crystal	symmetry	method	remark	formation energy per atom [eV atom⁻¹]
GaNi2Mg	Fm-3m, #225	DFT (LDA)	-	-0.38
LaAg2O4	I41/a	GAM	doubtful: it includes the strain energy of another functional's geometry	-1.00
PtCo6Ir	P-6m2, #187	DFT (LDA)	-	-0.02
MoRuIrO6	P3m1	MS1	doubtful: it includes the strain energy of another functional's geometry	-1.02
SnRaF6	R-3, #148	hybrid DFT (HSE06)	-	-3.19
BiScO2	R-3m, #166	hybrid DFT (HSE06)	doubtful: it includes the strain energy of another functional's geometry	-2.47
In3GaAl2Sb6	C222	SevenNet-l3i5 (machine-learned potential)	-	-0.13
SbGaS2Se	Cmc21	r²SCAN+D3(BJ)	-	-0.54